Computed values

crystal	space group	case	theory	result
Sc3Al2N5	C2/m	Y substituting for Sc (site 2 of 2), 1 in 9	PBEsol	substitutional energy 1.20 eV
Al$_4$PAs$_2$Sb	R3m, no. 160	(11$\bar{2}$0) slab, 8.2 Å thick layer	AM05	computed E$_{gap}$ 0.94 eV